formula  space group  method  total energy with respect to the Pmm2 structure [meV per atom]
FeCo3  P4/mmm  MEAM (force field)  43.98